Calculated properties

DFT-r2SCAN predicts that Ca3Ir2C (C2/c) has a volume per atom of 21.3 Å³/atom.